Computed values

Crystal & Space group & Case & Theory & Remark & Result \\
\hline
F adsorbed on clean GaAs(110), coverage 4.4 nm⁻² & - & reaction HF(g) → F(surface) + 1/2 H2(g), 1.35 nm² cell & rev-vdW-DF2//r²SCAN+rVV10 & r2SCAN+rVV10 missed its lab check on metals; a rebuilt layer, which a real surface needn't reach & mean reaction energy between zero coverage and this coverage -0.62 eV \\
rutile titanium dioxide & P4$_{2}$/mnm, tetragonal & Ni atom occupying a Ti lattice site, charge +2, spin 1, about Cs symmetry, nucleus: O with 1 Ni at 1.86 Å and 2 Ti at 2.20 to 2.22 Å, with the most spin, mean of 2 alike & r²SCAN on HSE06 geometries & a lower, rearranged state exists; the ground state is unsure & ¹⁷O quadrupolar coupling constant C$_{Q}$ -9.83 MHz; Voronoi spin population of the atom 0.803 electrons \\
heavily tellurium-doped β-Ga$_{2}$O$_{3}$ (C2/m) with dopants occupying 4.17% of the gallium sites (1.6×10²¹ atoms/cm³) & - & periodic array of neutral dopants, site beside 6 O, at the undoped r2SCAN lattice, site symmetry m, no spin-orbit coupling & TASK on r²SCAN geometries & not checked against measurements & calculated band gap of the pristine host 4.058 eV \\
molybdenum mononitride & Pnma, orthorhombic & Fe atom occupying a Mo lattice site, rich limits set by the pure elements or spontaneous vacancies, ignoring other compounds & PBEsol on r²SCAN geometries & not checked against measurements; the perfect host can distort, which makes this less sure & solution energy of Fe under Mo-rich conditions, relative to bulk Fe 1.21 eV; solution energy of Fe under N-rich conditions, relative to bulk Fe 0.13 eV \\
reaction AlH(CH3)2* → Al(CH3)2* + H* on Al-terminated γ-TiAl(110) precovered with 7.3 I per nm² & - & 1.37 nm² cell & rev-vdW-DF2 & this method missed its lab check on clean surfaces' barriers; the layer has a lower arrangement that the search missed; the surface itself rearranges; counts from the reactant's rearranged layer; the search may have missed a lower arrangement of the layer; may include a further rebuilding of the surface; the barrier may be too low, as DFT didn't follow the whole path; any barrier to entering the layer is left out & transition-state energy referenced to the vapor-phase reactant -0.68 eV \\
(101) surface of α-cristobalite SiO$_{2}$ with 4.9 Q³ silanols/nm² & - & band of the antisymmetric C-H stretch of CH2 bonded to two C (one mode per cell) at the reacting site after the step Ru(chd)(CO)3 → Ru(chd)(CO)2* + CO (chd = 1,3-cyclohexadiene), 1.6 nm² cell & r²SCAN+rVV10 & such values missed their lab check in r2SCAN+rVV10; the product may have lower forms & harm. freq. 3064 cm^-1; Morse estimate of the anharmonic vibrational wave number 2930 cm^-1; harmonic frequency ω of the deuterated analog (D for H) 2266 cm^-1 \\
the reaction Si2H6* + Cl* → SiH3SiH2* + HCl* on Co/Si-terminated CoSi(100) precovered with 8.5 Cl per nm² & - & 1.17 nm² cell & optB88-vdW//rev-vdW-DF2 & not checked against measurements; the surface itself rearranges; it may split as it lands; the layer rearranges into a higher form than its reference, and a lower one may exist & energy change of the surface reaction, each species adsorbed on its own 0.81 eV \\
In-Zn-O in the amorphous phase (In:Zn at. ratio 1:3) & - & O atom (bonded to 1 In and 3 Zn; 3.58 Å from the defect) at interstitial H (charge -1; as a hydroxyl; nearest metals Zn at 2.4 Å, Zn at 2.9 Å, In at 2.9 Å, Zn at 2.9 Å and In at 3.0 Å) & DFT (r2SCAN) & not checked against measurements; a learned potential made the glass; it may ionize in a larger cell; metals trap two of the electrons, and in HSE06 such forms are almost never as stable as charge +1; includes a lasting rearrangement of the glass; without the cell's charged background, about 0.2 eV higher per unit of positive charge; with the core hole its sign may differ & initial-state ΔBE(O 1s) vs. the O mean in the defect-free film -0.27 eV; change in the atom's initial-state O 1s binding energy on introducing the defect 0.01 eV \\